Simulation summary

Q: What does DFT (PBEsol) give for BiSbSeTe$_2$ in C2/m (remark: doubtful: it includes the strain energy of another functional's geometry)?
A: The heat of formation is -0.2 eV per atom.

Task: estimate the revPBE result for tetragonal ZrOS in P4/nmm (remark: doubtful: it includes the strain energy of another functional's geometry).
Answer: heat of formation -2.4 eV per atom

Task: estimate the PW91 result for rutile OsO$_2$.
Answer: heat of formation -1.0 eV per atom
In experiments on OsO2 (P42/mnm), the formation enthalpy is -70.4 kcal/mol (298 K).

Task: estimate the revPBE+D3 result for Ga8Se5S3 in Cm (remark: doubtful: it includes the strain energy of another functional's geometry).
Answer: heat of formation -0.7 eV per atom

Q: What does DFT (PBEsol) give for CuAuSn in I4/mmm?
A: The heat of formation is -0.1 eV per atom.

Q: What does PET-MAD-S 1.6 (machine-learned potential) give for TiTaCAl in R3m?
A: The heat of formation is -0.7 eV per atom.

Q: What does MACE-MPA-0+D3(BJ) (machine-learned potential) give for CdZn$_5$S$_4$TeSe in Cm?
A: The heat of formation is -0.7 eV per atom.

Task: estimate the DFT (PBEsol) result for ZrPdTe4 in C2/m.
Answer: heat of formation -0.5 eV per atom

Q: What does PBE+D3 give for Ga$_2$TeSe in R3m (remark: doubtful: it includes the strain energy of another functional's geometry)?
A: The heat of formation is -0.5 eV per atom.

Task: estimate the DFT (PBEsol) result for CdInAlO$_4$ in R3m.
Answer: heat of formation -2.0 eV per atom

Task: estimate the DFT-LDA result for ScCu$_2$AlO$_4$ in P$\bar{3}$m1.
Answer: heat of formation -2.5 eV per atom

Task: estimate the PET-OMat-S (machine-learned potential) result for TiSe in P6$_3$/mmc.
Answer: heat of formation -1.1 eV per atom
Experimentally, TiSe (phase not stated) has a formation enthalpy of -222 kJ/mol (298.15 K, provisional value, uncertainty 42 kJ/mol, phase homogeneity range uncertain, calorimetry).

Task: estimate the DFT (PBEsol) result for K₂WBr₆ (potassium tungsten bromide) in No. 225 (remark: doubtful: it includes the strain energy of another functional's geometry).
Answer: heat of formation -1.1 eV per atom
As measured, K2WBr6 (phase not stated) has a formation enthalpy of -1085 kJ/mol (single crystal, 298 K).

Task: estimate the DFT (PBEsol) result for In$_3$GaTe$_2$Se$_2$ in C2.
Answer: heat of formation -0.3 eV per atom

Q: What does PET-OMAD-S+D3(BJ) (machine-learned potential) give for Al$_5$P$_3$As$_2$ in R3m?
A: The heat of formation is -0.4 eV per atom.

Task: estimate the DFT-LDA result for a free-standing 2D crystal of SnBiSbSe$_4$ in R3m (1 layer).
Answer: heat of formation -0.3 eV per atom